crystal & symmetry & case & method & remark & result \\
\hline
amorphous multicomponent oxide with In, Ga and Zn cations in a mole ratio of 2:1:2 & - & Zn atom (bonded to 4 O; 3.97 Å from the defect) at an O vacancy (charge +2; the missing O was bonded to 1 In, 1 Ga and 1 Zn; nearest metals Zn at 2.7 Å, Zn at 2.7 Å, Ga at 2.8 Å, In at 3.1 Å and Ga at 3.6 Å) & r²SCAN & not checked against measurements; a learned potential made the glass; includes a lasting rearrangement of the glass; without the cell's charged background, about 0.2 eV higher per unit of positive charge; with the core hole its sign may differ & initial-state Zn 1s binding-energy shift (relative to its element's mean in the defect-free film) 0.15 eV; initial-state Zn 1s binding-energy shift (relative to the same atom without the defect) 0.26 eV \\
HfO₂ & Pca2₁ & Mg–vacancy defect pair (MgHf–VO), charge +1, spin 1/2, on the O site with 3 Hf at a mean 2.10 Å, about C1 symmetry, nucleus: O with 3 Hf at 2.09 to 2.12 Å, 2.62 Å from the atom with the most spin & r²SCAN on HSE06 geometries & this charge is never the stable one; the electron may be partly the host's own & quadrupole coupling eQVzz/h of ¹⁷O 1.11 MHz; net spin on the atom (in its Voronoi cell) 0.038 electrons \\
Hf(NMe2)4 adsorbed on GaAs(100)-(2×2), ending in As dimers with one H each & - & undissociated, 0.78 molecules/nm² & ωB97M-V//r²SCAN+rVV10 & not checked against measurements & adsorption energy (negative if bound) -1.05 eV \\
the aqueous cleavage of the Zr-O bond of Zr(OSiH3)2(OH)-OSiH3 (a cluster model of a silicate of Zr) by HF & - & 3 further explicit waters, etchant at 1 mol/L, a path on which the metal first binds the new group & ωB97M-V/SMD//B3LYP-D4 & this method missed its lab check; the metal has fewer neighbors than in many solids, so may react far more easily than its film; the metal may hold too few waters; ωB97M-V's barriers on metals are below measured ones; forms with a further bridge, which can be much lower, were left out & gas-phase electronic part of the Gibbs energy barrier at 25 °C 49.2 kJ/mol; continuum solvation part of the Gibbs energy barrier at 25 °C 10.8 kJ/mol; zero-point part of the Gibbs energy barrier at 25 °C -4.0 kJ/mol; thermal enthalpy part of the Gibbs energy barrier at 25 °C -2.2 kJ/mol; entropic (-TΔS) part of the Gibbs energy barrier at 25 °C 2.7 kJ/mol \\
ZnO (hexagonal, P63mc) with 2.78% V occupancy on the Zn site (1.2×10²¹ cm⁻³) & - & neutral dopants arranged periodically, cell fixed to the undoped r2SCAN cell & r²SCAN & the same calculation in HSE06 missed its lab check & change from spin-orbit coupling in the optical effective mass (undoped host with as many electrons in rigid bands) 0.0 % \\
w-AlN & - & B–Y defect pair (BAl–YAl), charge 0, Cs symmetry, local vibrational mode: the highest of 3, mainly a stretch of N-B & PBEsol at r²SCAN's lattice & - & harmonic wavenumber 1051 cm-1 \\
fluorinated α-phase Al₂O₃(0001) with 10.2 F per square nanometre & - & reaction Al(NH2)* + 2 F* → Al vacancy + AlF2(NH2)(g) at a top Al atom (originally bonded to 3 F and 3 O), 1.37 nm² cell of a rebuilt version of the surface & rev-vdW-DF2//r²SCAN+rVV10 & not checked against measurements; the surface has many rebuilt forms, and lower ones may exist & desorption energy of the etch product 4.91 eV \\
monoclinic HfO2(010) between Mo(110) electrodes with 5.6 more O per nm² & - & O atom (bonded to 1 Hf at 1.97 Å and 2 Mo at 1.98 to 2.08 Å; 3.0 Å from the defect's centre; 1.3 Å outside the electrode's outer plane) at interstitial O (3.8 Å into the monoclinic HfO2(010) from the electrode's outer plane) in a stack & LAK ΔSCF on r²SCAN geometries & atoms' shifts narrowly missed their lab check; one small model of the interface; includes a wider rearrangement of the stack; atoms move off their sites & core-level O 1s binding-energy shift (relative to the same atom without the defect) -0.45 eV \\
Al(N(CH₃)₂)3* on Al-terminated Ni₂Al₃(101̄1) & - & - & optB88-vdW//rev-vdW-DF2 & the same calculation in rev-vdW-DF2 missed its lab check on binding energies & harmonic free energy of adsorption at 10 Pa (200 °C) -1.76 eV; harmonic free energy of adsorption at 10 Pa (300 °C) -1.45 eV; harmonic free energy of adsorption at 10 Pa (400 °C) -1.15 eV \\
α-quartz GeO₂ & - & Ti replacing Ge (TiGe), charge +1, spin 1/2, about C1 symmetry, nucleus: Ti with 4 O at 1.76 to 1.99 Å, part of the defect, 1.99 Å from the atom with the most spin & r²SCAN on HSE06 geometries & a lower, rearranged state exists & net spin on the atom (in its Voronoi cell) -0.044 electrons \\
Sn at the coincidence boundary between Ru (0001) and WC-prototype TaN (0001) terminated by Ta & - & solute at an Ru site, 1.2 Å from the interface plane, 1.01 nm² of interface per solute atom, matching 16:13 surface unit cells, rotated 13.9°, TaN at 2.2% and 2.2% strain & r²SCAN & not checked against measurements; an idealized interface, with no sites tried inside the TaN & segregation energy from a substitutional site in bulk Ru (negative if bound) -0.21 eV \\
an O vacancy with added 2 H near the interface of Si4O5N2 on Si(001) & - & 4.7 Å into the amorphous Si4O5N2 from interface 1 & HISS & one site in one model; a metastable level in HSE06; the passivant doesn't stay bonded at the defect; the same calculation in HSE06 missed its lab check & transition level above valence band of Si (+2/+1) 0.25 eV \\
O_i near the SiO₂/Al₀.₂₅Ga₀.₇₅N interfaces (polar faces of Al₀.₂₅Ga₀.₇₅N) & - & 0.5 Å into the amorphous SiO2 from interface 2, the N face, (000-1), of Al0.25Ga0.75N against SiO2, bonded to 2 Si at charge 0, bonded to 1 Ga + 1 Si at charge -2 & HISS & one site in one model; shallow levels aren't counted; the defect moves or rebonds away from this site; its depth differs with its charge & stable charge with the Fermi level at the VBM of Al0.25Ga0.75N 0.00 e; stable charge with the Fermi level at the CBM of Al0.25Ga0.75N -2 e \\
insertion CoCl₂(g) + SiF₂(g) → Co(SiClF₂)Cl(g) & - & - & ωB97M-V//ωB97X-D3(BJ) & this method missed its lab check on activation energies & transition-state enthalpy at 298 K (relative to the separated reactants, quartet path, step 2 of 2) -71.9 kJ/mol \\
gas-phase dissociative electron attachment e⁻ + NbPhCl4 → NbPhCl3⁻ + Cl & - & - & ωB97M-V//ωB97X-D3(BJ) & not checked against measurements & thermochemical threshold energy at 0 K 0.63 eV \\
La₂Si₂O₇ with an amorphous structure & - & one triplet O2 molecule, most stable location in one simulation box, center-to-nearest-atom distance in undisturbed glass: 2.67 Å, shortest O···O contact: 2.65 Å & PBE0-D3(BJ) on r²SCAN+rVV10 geometries & not checked against measurements; a learned potential made the glass; the search can miss sites where the gas takes an electron or reacts & solution energy (from the free gas, negative if bound) 0.08 eV \\
polar o-phase (Pca21) Hf₀.₅Zr₀.₅O₂ containing uncompensated O vacancies at a site concentration of 1.56% & - & Hf₁₆Zr₁₆O₆₃ SQS (one configuration), (111) film strained biaxially by 0%, collective polarization reversal with role reversal of polar and spacer layers & GGA-PBEsol & the same calculation in r2SCAN+rVV10 missed its lab check; real films switch at far lower fields & intrinsic coercive field from the path's steepest slope (forward) 14.3 MV/cm; intrinsic coercive field from the path's steepest slope (backward) 11.9 MV/cm \\
β-Ga₂O₃ & - & Zr–vacancy defect pair (ZrGa–VO), on a 6-coordinated Ga (⟨Ga–O⟩ = 2.00 Å) and a 4-coordinated O (⟨O–Ga⟩ = 2.01 Å), M = 1 μB (q = +2) and 0 μB (q = +1), metastable structure at q = +2, +1 & DD-r²SCAN & one charge is never the lowest (negative U); the pair isn't bound at some charges; such barriers missed their lab check, and real ones can be far lower & Marcus capture barrier (electron capture at charge +2) 0.25 eV \\
clean Ge(100)-p(2×2) with buckled dimers & - & N atom (bonded to 2 C and Hf; one of 2 alike) of intact adsorbed Hf(NMe2)4, adsorbed at an areal density of 0.78/nm² & r²SCAN on r²SCAN+rVV10 geometries & - & Bader charge of N (ground state) -1.26 e; Bader charge of N (with the core hole, counting its charge) -1.19 e; adsorbate's gain of Bader electrons with the core hole (which overstates the charge transfer) 0.30 \\
bare Ir(111) & - & ordered monolayer of the thiol C6HF5S (R-SH → RS* + ½ H2, R = pentafluorophenyl), 3.14 molecules per nm², 2 per cell & rev-vdW-DF2 & this kind of calculation missed its lab check; such changes were mostly too negative; a ring has leant over, and binds through its carbons & change in work function on coating -0.41 eV \\
hydroxylated (0001) surface of hexagonal La₂O₃ with 10.0 OH groups per nm² & - & C atom (in C2H6In; bonded to 3 H and In; one of 2 alike) of the adsorbed product of the step O-H* + InMe3 → O-InMe2* + CH4, adsorbed at an areal density of 0.83/nm² & r²SCAN ΔSCF on r²SCAN+rVV10 geometries & not checked against measurements; one of several forms of this termination; the surface is metastable, as it has a lower form; the product may have lower forms & initial-state part of the C 1s shift (relative to C bonded to 3 H and In in gaseous InMe3) -0.33 eV \\
amorphous In-Ga oxide (In:Ga = 1:5) & - & Ga atom (bonded to 6 O; 3.93 Å from the defect) at an O vacancy (charge +2; the missing O was bonded to 3 Ga; nearest metals Ga at 1.6 Å, Ga at 2.0 Å, Ga at 2.1 Å, In at 2.9 Å and Ga at 3.6 Å) & HSE06 on r²SCAN geometries & such values missed their lab check; a learned potential made the glass & quadrupole coupling C_Q of ⁷¹Ga -25.2 MHz \\
bilayer of a-HfO₂ on top of a-SiO₂ & - & O atom (bonded to 1 H at 0.99 Å and 2 Hf at 2.19 Å; bonded to the added H; 6.0 Å into the amorphous HfO2 from the other interface) at interstitial H (charge +1; 5.8 Å into the amorphous HfO2 from the interface) in a stack & r²SCAN ΔSCF on HSE06 geometries & atoms' shifts narrowly missed their lab check; one small model of the interface & core-level O 1s binding-energy shift (relative to the same atom without the defect) 1.32 eV \\
alpha-quartz SiO₂(101̄0) carrying 7.6 vicinal silanols per square nanometre & - & band of the bend of OH bonded to Si (6 modes per cell) at the reacting site before the step O-H* + HfCl4 → O-HfCl3* + HCl, 1.3 nm² surface cell & r²SCAN+rVV10 & such values missed their lab check in r2SCAN+rVV10 & harmonic wavenumber (intensity-weighted mean) 1026 cm-1; harmonic wavenumber with D in place of H 786 cm-1 \\
Ta₂Si & I4/mcm & free-standing (101) slab, 1.76 nm thick,, atomic layers: 27, termination: Ta on Si (both faces), unrelaxed first interlayer spacing: 0.34 Å, temperature: 300 K, current direction: [11̄1̄] & PBEsol + non-self-consistent spin-orbit coupling on rescaled r²SCAN geometries & not checked against measurements & ballistic conductance per width (Fermi level shifted by -0.2 eV) 4.99 G₀/nm; ballistic conductance per width (Fermi level shifted by -0.1 eV) 4.94 G₀/nm; ballistic conductance per width (Fermi level shifted by +0.1 eV) 4.57 G₀/nm; ballistic conductance per width (Fermi level shifted by +0.2 eV) 5.23 G₀/nm \\
H₃PO₄-assisted hydrolysis of the Si–N bond of SiF₂-NH in the SiF₂NH(SiH₂NH) ring (a silicon nitride cluster model) in aqueous solution & - & 3 additional explicit H₂O, etchant at 1 mol L⁻¹, associative reaction path & r²SCAN-D4/SMD//B3LYP-D4 & this method missed its lab check & Gibbs energy of the reactant complex relative to the separated reactants (25 °C) 17.0 kJ/mol; Gibbs energy of the first transition state relative to the separated reactants (Si-O forms, 25 °C) 23.5 kJ/mol; Gibbs energy of the first intermediate relative to the separated reactants (adduct, 25 °C) 12.0 kJ/mol; Gibbs energy of the second transition state relative to the separated reactants (3 H transfers, 25 °C) 17.0 kJ/mol; Gibbs energy of the second intermediate relative to the separated reactants (adduct, 25 °C) -69.1 kJ/mol; Gibbs energy of the third transition state relative to the separated reactants (Si-O forms, 25 °C) -30.9 kJ/mol \\
clean Si(001)-(2×1) surface, εxx = εyy = +3.0% & - & reaction S (adatom) + Si (top layer) → S (top layer) + Si (adatom) (incorporation of an adatom), 2.51 nm² supercell & r²SCAN+rVV10 & not checked against measurements; a bare dimer is flat rather than buckled in some state; on this stretched face a flat dimer may be lower & incorporation energy (negative if favourable) 0.85 eV \\
NiSi & Pnma & C migration by the interstitial mechanism & RPBE on rescaled r²SCAN geometries & not checked against measurements; one hop wasn't confirmed by a DFT saddle, so a barrier may be higher; reaching this path from the most stable site may cost more & migration barrier for diffusion along [100] (without zero-point energy) 0.87 eV; migration barrier for diffusion along [100] (with zero-point energy from r2SCAN) 0.84 eV \\
TaB₂ & P6/mmm & Sn replacing Ta (SnTa) & r²SCAN & not checked against measurements; the ideal crystal is unstable in this method & solution energy (against bulk Sn and bulk Ta) 6.99 eV \\
bare GaN(10-10) & - & Cl atom (bonded to Ta) of intact adsorbed TaCl5, coverage 1.01 per nm² & r²SCAN ΔSCF on r²SCAN+rVV10 geometries & its lab check passed, but had no case like this; partly dissociated, with a bond stretched by over 18% & core-level Cl 2p3/2 binding energy (from the vacuum level of the adsorbate-free surface, calibrated to one measured line) 203.29 eV \\
reaction in water in which peracetic acid oxidizes the Si–Si bond of Si(OH)₃–SiH₂OH (a molecular model of silicon) & - & stepwise oxidative pathway, 1 M etchant, 3 added explicit waters & PBE0-D3(BJ)/SMD//B3LYP-D4 & this method missed its lab check; a lower path may exist & Gibbs energy barrier at 25 °C (largest rise from the reactants or any minimum reached first) 73.6 kJ/mol; log10 of the Eyring rate per bond in s⁻¹ (25 °C, 1 mol/L of etchant) -0.1 \\
one Ar atom on free-standing graphene with a divacancy & - & - & HSE06-D3(BJ) on r²SCAN+rVV10 geometries & r2SCAN+rVV10 missed its lab check on the few such cases measured; bonds of the sheet break open; the top is a crossing of two spin states, not a saddle; the spin crossing may be too high; partly strain, at r2SCAN+rVV10's lattice constant & energy relative to the free gas (at the transition state for passing through) 7.59 eV; barrier to pass through the sheet from its physisorption well 7.69 eV \\